When Mg5SSeTe3 [R3m] is calculated with DFT (PBEsol) (remark: without LO-TO splitting), the top optical phonon is 364 cm-1.